DFT results

Formula	Space group	Method	Result
ordered Zr0.5Ti0.5S2	P-1, No. 2	r2SCAN	density 3.835 g/cm3; nearest-neighbor distance averaged over all atoms 2.456 Å; lattice constant a 6.019 Å; cell length b 6.229 Å; unit cell dimension c 6.265 Å; mean bond length at the Ti site for 7-fold coordination 2.514 Å
Ag8InSn3	Imm2	r2SCAN	density 9.451 g/cm3; nearest-neighbor distance averaged over all atoms 2.940 Å; lattice constant a 9.041 Å; cell length b 10.01 Å; unit cell dimension c 5.180 Å; mean bond length at the In site for 12-fold coordination 3.033 Å